Computed values

Calculations on Sn_Ga point defect close to the interface of amorphous SiO₂ on amorphous InGaZnO₄ (6.3 Å into the amorphous InGaZnO4 from interface 1) with HISS (remark: one site in one model; shallow levels aren't counted) yield a q for E_VBM ≤ E_F ≤ E_CBM in a-InGaZnO₄ of 1 e.